Computed values

Formula  Space group  System  Method  Result
rhombohedral bismuth(III) telluride  R-3m, no. 166  Li interstitial (Li_i)  r2SCAN+rVV10  net atomic charge of Li from Bader analysis, defect charge state +1 0.89 e
alpha-tellurium(IV) oxide  P41212, no. 92  Li substituting for Te (Li_Te)  r²SCAN  net atomic charge of Li from Bader analysis, defect charge state -1 0.92 e; net atomic charge of Li from Bader analysis, defect charge state -3 0.91 e